{"compound": "Hf4InGaN2", "space_group": "P-6m2", "system": "(11-20) surface, 6.4 Å film", "method": "HISS", "remark": "doubtful", "E_vac − E_F [eV]": 3.4}
{"compound": "MnNiF6", "space_group": "R-3, #148", "system": "manganese-site tin, 1 out of 4", "method": "DFT (r2SCAN)", "total spin magnetic moment of the cell [μB]": 17, "max. atomic spin moment m_s [μB]": 2.662}
{"compound": "TlSe-type KInS2", "method": "DFT (PBEsol)", "incompressibility [GPa]": 26}
{"compound": "OsRuAl4", "space_group": "Pmc21", "method": "DFT (r2SCAN)", "volume [Å³ per atom]": 14}